{"compound": "Ag5Zn6Al", "space_group": "C2/m", "method": "DFT (r2SCAN)", "number of electrons in occupied 4d states per Ag atom": 9.8, "mean energy of the filled silver 4d states measured from the Fermi level [eV]": -5.52, "number of electrons in occupied 3d states per Zn atom": 10, "mean energy of the filled zinc 3d states measured from the Fermi level [eV]": -7.88, "number of electrons in occupied 3p states per Al atom": 3.2, "mean energy of the filled aluminum 3p states measured from the Fermi level [eV]": -3.92}
{"compound": "ScMgRu4Ga2", "space_group": "P4/mmm", "method": "DFT (r2SCAN)", "number of electrons in occupied 3d states per Sc atom": 1.8, "mean energy of the filled scandium 3d states measured from the Fermi level [eV]": -2.07, "number of electrons in occupied 4d states per Ru atom": 7.5, "mean energy of the filled ruthenium 4d states measured from the Fermi level [eV]": -1.82, "number of electrons in occupied 4s states per Ga atom": 1.1, "mean energy of the filled gallium 4s states measured from the Fermi level [eV]": -7.00}
{"compound": "BaPd2AuP", "space_group": "P4/nmm", "method": "DFT (r2SCAN)", "number of electrons in occupied 5p states per Ba atom": 6.0, "mean energy of the filled barium 5p states measured from the Fermi level [eV]": -13.47, "number of electrons in occupied 4d states per Pd atom": 9.4, "mean energy of the filled palladium 4d states measured from the Fermi level [eV]": -2.75, "number of electrons in occupied 5d states per Au atom": 9.7, "mean energy of the filled gold 5d states measured from the Fermi level [eV]": -4.99}
{"compound": "Hf2TiNi2Pd2As4", "space_group": "Pm", "method": "DFT (r2SCAN)", "number of electrons in occupied 4d states per Pd atom": 9.2, "mean energy of the filled palladium 4d states measured from the Fermi level [eV]": -3.76, "number of electrons in occupied 4s states per As atom": 1.5, "mean energy of the filled arsenic 4s states measured from the Fermi level [eV]": -12.24, "number of electrons in occupied 4p states per As atom": 3.8, "mean energy of the filled arsenic 4p states measured from the Fermi level [eV]": -4.39}
{"compound": "MgTi3Pt4", "space_group": "Pmma", "method": "DFT (r2SCAN)", "number of electrons in occupied 3d states per Ti atom": 2.9, "mean energy of the filled titanium 3d states measured from the Fermi level [eV]": -2.34, "number of electrons in occupied 5d states per Pt atom": 9.0, "mean energy of the filled platinum 5d states measured from the Fermi level [eV]": -4.11}
{"compound": "Rb2KZrOF5", "space_group": "I4mm", "method": "DFT (r2SCAN)", "number of electrons in occupied 2p states per O atom": 5.0, "normalized first moment of the occupied O 2p projected density of states about the VBM [eV]": -0.17, "number of electrons in occupied 2p states per F atom": 5.7, "normalized first moment of the occupied F 2p projected density of states about the VBM [eV]": -3.04}
{"compound": "CsKPdBr4", "space_group": "Pmmm", "method": "r2SCAN+rVV10", "number of electrons in occupied 5p states per Cs atom": 6.0, "normalized first moment of the occupied Cs 5p projected density of states about the VBM [eV]": -7.01, "number of electrons in occupied 3p states per K atom": 6.0, "normalized first moment of the occupied K 3p projected density of states about the VBM [eV]": -12.38, "number of electrons in occupied 4d states per Pd atom": 8.9, "normalized first moment of the occupied Pd 4d projected density of states about the VBM [eV]": -1.45}
{"compound": "rhodium triarsenide", "space_group": "Im-3", "method": "DFT (r2SCAN)", "number of electrons in occupied 4d states per Rh atom": 8.1, "mean energy of the filled rhodium 4d states measured from the Fermi level [eV]": -3.94, "number of electrons in occupied 4s states per As atom": 1.7, "mean energy of the filled arsenic 4s states measured from the Fermi level [eV]": -11.94, "number of electrons in occupied 4p states per As atom": 3.3, "mean energy of the filled arsenic 4p states measured from the Fermi level [eV]": -4.39}
{"compound": "La2MgNiBi", "space_group": "P4/mmm", "method": "r2SCAN+rVV10", "number of electrons in occupied 5d states per La atom": 2.4, "mean energy of the filled lanthanum 5d states measured from the Fermi level [eV]": -2.21, "number of electrons in occupied 4f states per La atom": 0.2, "mean energy of the filled lanthanum 4f states measured from the Fermi level [eV]": -1.60, "number of electrons in occupied 3d states per Ni atom": 8.8, "mean energy of the filled nickel 3d states measured from the Fermi level [eV]": -2.71}
{"compound": "Ag9BS6", "space_group": "P1", "method": "DFT (r2SCAN)", "number of electrons in occupied 4d states per Ag atom": 9.8, "normalized first moment of the occupied Ag 4d projected density of states about the VBM [eV]": -3.66, "number of electrons in occupied 2p states per B atom": 2.3, "number of electrons in occupied 3p states per S atom": 4.8, "normalized first moment of the occupied S 3p projected density of states about the VBM [eV]": -3.22}
{"compound": "CsRb2OsO4", "space_group": "I-4m2", "method": "DFT (r2SCAN)", "number of electrons in occupied 2p states per O atom": 5.0, "normalized first moment of the occupied O 2p projected density of states about the VBM [eV]": -3.71}
{"compound": "neptunium diarsenide", "space_group": "P4/nmm", "method": "DFT (r2SCAN)", "number of electrons in occupied 6d states per Np atom": 2.6, "number of electrons in occupied 5f states per Np atom": 4.0, "mean energy of the filled neptunium 5f states measured from the Fermi level [eV]": -1.02, "number of electrons in occupied 4s states per As atom": 1.5, "mean energy of the filled arsenic 4s states measured from the Fermi level [eV]": -10.25, "number of electrons in occupied 4p states per As atom": 3.3}
{"compound": "TiV2Ru5B2", "space_group": "P4/mbm", "method": "DFT (r2SCAN)", "number of electrons in occupied 3d states per Ti atom": 2.8, "mean energy of the filled titanium 3d states measured from the Fermi level [eV]": -2.53, "number of electrons in occupied 3d states per V atom": 3.7, "mean energy of the filled vanadium 3d states measured from the Fermi level [eV]": -1.95, "number of electrons in occupied 4d states per Ru atom": 7.3, "mean energy of the filled ruthenium 4d states measured from the Fermi level [eV]": -3.01}
{"compound": "Y6As2TeS3", "space_group": "C2/m", "method": "DFT (r2SCAN)", "number of electrons in occupied 4d states per Y atom": 2.1, "number of electrons in occupied 4s states per As atom": 1.5, "mean energy of the filled arsenic 4s states measured from the Fermi level [eV]": -11.47, "number of electrons in occupied 4p states per As atom": 4.0, "mean energy of the filled arsenic 4p states measured from the Fermi level [eV]": -3.33, "number of electrons in occupied 5s states per Te atom": 1.6}
{"compound": "La3Ni7Al2", "space_group": "R-3m", "method": "DFT (r2SCAN)", "number of electrons in occupied 3p states per Al atom": 2.3, "mean energy of the filled aluminum 3p states measured from the Fermi level [eV]": -3.37}
{"compound": "SrCa2Ir", "space_group": "Pnma", "method": "DFT (r2SCAN)", "number of electrons in occupied 5d states per Ir atom": 8.9, "mean energy of the filled iridium 5d states measured from the Fermi level [eV]": -1.86}
{"compound": "Cs2NaTlBr6", "space_group": "Fm-3m", "method": "r2SCAN+rVV10", "number of electrons in occupied 5p states per Cs atom": 6.0, "normalized first moment of the occupied Cs 5p projected density of states about the VBM [eV]": -6.49, "number of electrons in occupied 6s states per Tl atom": 1.1, "normalized first moment of the occupied Tl 6s projected density of states about the VBM [eV]": -5.71, "number of electrons in occupied 6p states per Tl atom": 1.4, "number of electrons in occupied 4p states per Br atom": 5.5}
{"compound": "Ti3Ni2Pd2Sb4", "space_group": "Pm", "method": "DFT (r2SCAN)", "number of electrons in occupied 5s states per Sb atom": 1.6, "mean energy of the filled antimony 5s states measured from the Fermi level [eV]": -10.36, "number of electrons in occupied 5p states per Sb atom": 3.7, "mean energy of the filled antimony 5p states measured from the Fermi level [eV]": -3.85}
{"compound": "NaAsP2O8", "space_group": "C2/m", "method": "DFT (r2SCAN)", "number of electrons in occupied 4s states per As atom": 0.6, "normalized first moment of the occupied As 4s projected density of states about the VBM [eV]": -12.02, "number of electrons in occupied 4p states per As atom": 1.2, "normalized first moment of the occupied As 4p projected density of states about the VBM [eV]": -8.24, "number of electrons in occupied 3p states per P atom": 1.1, "normalized first moment of the occupied P 3p projected density of states about the VBM [eV]": -5.50}
{"compound": "RbSmHgTe3", "space_group": "Cmcm", "method": "r2SCAN+rVV10", "number of electrons in occupied 4p states per Rb atom": 6.0, "normalized first moment of the occupied Rb 4p projected density of states about the VBM [eV]": -11.30, "number of electrons in occupied 5d states per Sm atom": 1.9, "number of electrons in occupied 5d states per Hg atom": 9.9, "normalized first moment of the occupied Hg 5d projected density of states about the VBM [eV]": -7.12, "number of electrons in occupied 5s states per Te atom": 1.8}
{"compound": "Sc2Ru5ZnB2", "space_group": "P4/mbm", "method": "DFT (r2SCAN)", "number of electrons in occupied 2p states per B atom": 2.4, "mean energy of the filled boron 2p states measured from the Fermi level [eV]": -3.87}
{"compound": "NaSn2MoF8", "space_group": "P-1", "method": "r2SCAN+U", "number of electrons in occupied 5s states per Sn atom": 1.7, "normalized first moment of the occupied Sn 5s projected density of states about the VBM [eV]": -3.75, "number of electrons in occupied 5p states per Sn atom": 0.9, "normalized first moment of the occupied Sn 5p projected density of states about the VBM [eV]": -4.00, "number of electrons in occupied 4d states per Mo atom": 3.8, "normalized first moment of the occupied Mo 4d projected density of states about the VBM [eV]": -2.54}
{"compound": "Cu(NH3)2Br", "space_group": "C2/c", "method": "r2SCAN+rVV10", "number of electrons in occupied 3d states per Cu atom": 9.7, "normalized first moment of the occupied Cu 3d projected density of states about the VBM [eV]": -1.68, "number of electrons in occupied 2p states per N atom": 4.4, "normalized first moment of the occupied N 2p projected density of states about the VBM [eV]": -7.56, "number of electrons in occupied 1s states per H atom": 0.5, "normalized first moment of the occupied H 1s projected density of states about the VBM [eV]": -8.65}
{"compound": "TiAgIn2", "space_group": "P4/mmm", "method": "DFT (r2SCAN)", "number of electrons in occupied 3d states per Ti atom": 3.0, "mean energy of the filled titanium 3d states measured from the Fermi level [eV]": -1.30, "number of electrons in occupied 4d states per Ag atom": 9.8, "mean energy of the filled silver 4d states measured from the Fermi level [eV]": -5.49, "number of electrons in occupied 5s states per In atom": 1.1, "mean energy of the filled indium 5s states measured from the Fermi level [eV]": -6.35}
{"compound": "Cd3Ge5Cl16", "space_group": "Cm", "method": "r2SCAN+rVV10", "number of electrons in occupied 4d states per Cd atom": 10, "normalized first moment of the occupied Cd 4d projected density of states about the VBM [eV]": -7.54, "number of electrons in occupied 4s states per Ge atom": 1.9, "normalized first moment of the occupied Ge 4s projected density of states about the VBM [eV]": -5.46, "number of electrons in occupied 4p states per Ge atom": 1.5, "number of electrons in occupied 3p states per Cl atom": 5.5}
{"compound": "Fr2AgAmCl6", "space_group": "Fm-3m", "method": "r2SCAN+rVV10", "number of electrons in occupied 4d states per Ag atom": 9.9, "normalized first moment of the occupied Ag 4d projected density of states about the VBM [eV]": -2.26, "number of electrons in occupied 6d states per Am atom": 1.9, "number of electrons in occupied 5f states per Am atom": 6.3, "normalized first moment of the occupied Am 5f projected density of states about the VBM [eV]": -0.78, "number of electrons in occupied 3p states per Cl atom": 5.5}
{"compound": "CsRb2V3F12", "space_group": "P-1", "method": "r2SCAN+U", "number of electrons in occupied 5p states per Cs atom": 5.9, "normalized first moment of the occupied Cs 5p projected density of states about the VBM [eV]": -6.98, "number of electrons in occupied 4p states per Rb atom": 6.0, "normalized first moment of the occupied Rb 4p projected density of states about the VBM [eV]": -10.14, "number of electrons in occupied 3d states per V atom": 2.9, "normalized first moment of the occupied V 3d projected density of states about the VBM [eV]": -2.47}
{"compound": "Ac3SnN", "space_group": "Pm-3m", "method": "r2SCAN+rVV10", "number of electrons in occupied 6d states per Ac atom": 1.8, "mean energy of the filled actinium 6d states measured from the Fermi level [eV]": -2.13, "number of electrons in occupied 5f states per Ac atom": 0.3, "mean energy of the filled actinium 5f states measured from the Fermi level [eV]": -2.45, "number of electrons in occupied 5s states per Sn atom": 1.3, "mean energy of the filled tin 5s states measured from the Fermi level [eV]": -7.36}
{"compound": "BaCaMgAsP", "space_group": "Cmc2_1", "method": "r2SCAN+rVV10", "number of electrons in occupied 3p states per P atom": 5.0, "normalized first moment of the occupied P 3p projected density of states about the VBM [eV]": -1.62}
{"compound": "Zr4Al11Ge", "space_group": "Pmmm", "method": "DFT (r2SCAN)", "number of electrons in occupied 4d states per Zr atom": 3.5, "mean energy of the filled zirconium 4d states measured from the Fermi level [eV]": -2.53, "number of electrons in occupied 3p states per Al atom": 2.1, "mean energy of the filled aluminum 3p states measured from the Fermi level [eV]": -3.85, "number of electrons in occupied 4s states per Ge atom": 1.3, "mean energy of the filled germanium 4s states measured from the Fermi level [eV]": -9.44}
{"compound": "MgNiPd4Ga2", "space_group": "P4/mmm", "method": "DFT (r2SCAN)", "number of electrons in occupied 4p states per Ga atom": 2.4, "mean energy of the filled gallium 4p states measured from the Fermi level [eV]": -3.83}
{"compound": "calcite-type ytterbium borate", "method": "DFT (r2SCAN)", "number of electrons in occupied 2p states per O atom": 4.9, "normalized first moment of the occupied O 2p projected density of states about the VBM [eV]": -3.01}